At the r2SCAN + SOC level, C26H16N4O4 [P-1] shows a magnitude of the valence-band spin splitting of 0.00 meV, a valence-band spin-splitting coefficient α of 0.00 eV Å, a conduction-band spin splitting Δ_c of 0.00 meV and a spin-splitting parameter α of the conduction band of 0.00 eV Å.